DFT results

Compound & Space group & Method & Remark & Ratio of electrical conductivity to relaxation time at 300 K without doping [×10¹⁸ per Ω m s] & Ratio of electrical conductivity to relaxation time at 600 K without doping [×10¹⁸ per Ω m s] & Ratio of electrical conductivity to relaxation time at 900 K without doping [×10¹⁸ per Ω m s] \\
\hline
TiRuRhGa & #216 & r2SCAN + SOC & The undoped crystal's own electrons and holes change the coefficient by 10 μV/K or more up to 10²⁰ per cm³ at 300 K, up to 10²⁰ at 600 K and up to 10²⁰ at 900 K, and the second set's often at heavier doping and lower temperature too. Those values, of which some even have their sign reversed, hang on the overlap, and on giving electrons and holes the same relaxation time. HSE06 gives these bands a gap of 0.09 eV & 25 & 33 & 43 \\